Simulation summary

We ran DFT-PBEsol on the band of the scissor of AsH2 bonded to Si (one mode per cell) at the reacting site after the step AsH3(g) → AsH2* + H* (at the two atoms of one dimer (bare Si and bare Si)) on clean 2×1-reconstructed Si(001) surface (2.4 nm² surface cell) (remark: the product may have lower forms) and found that its vibrational frequency in the harmonic approximation is 926 1/cm.